Compound, Space group, System, Functional, Result
NaLi4Mg4Zn5BeAl5Te20, "P1, #1", -, r2SCAN, cell volume per atom 30.4 Å³ per atom
Ca2ScO3, Immm, -, r2SCAN, formation energy per atom -3.13 eV/atom
BaLaSiO3N(101) surface, "Pnma, #62", -, r2SCAN, IP 3.68 eV
MgSb2S4, "C2/m, #12", Sn_Sb center, "derived from HSE06, and from the study of a defect (r²SCAN+rVV10, against HSE06's band edges, with one trapped carrier's self-interaction removed)", distance from the dopant's acceptor transition level to the nearer of the VBM and CBM 0.79 eV